Calculated properties

Calculations on near-interfacial V_O defect with one H atom added, a-Al2O3 on a-InGaZnO4 (z = 1.2 Å into amorphous Al2O3, with z = 0 at interface 1) with HISS (remark: one site in one model; one charge is only metastable; the passivant doesn't stay bonded at the defect; includes a wider rearrangement of the stack; the same calculation in HSE06 missed its lab check) yield a (+3/+2) charge transition level above the a-InGaZnO4 VBM of 4.97 eV.

Calculations on an O vacancy with 2 N replacing 2 neighboring O near the a-SiO2/a-InGaZnO4 interface (model 2) (z = 2.3 Å into amorphous InGaZnO4, with z = 0 at interface 1) with HISS (remark: one site in one model; a metastable level in HSE06; the defect moves or rebonds away from this site; includes a wider rearrangement of the stack; the same calculation in HSE06 missed its lab check) yield a (+1/0) charge transition level above the a-InGaZnO4 VBM of 1.77 eV.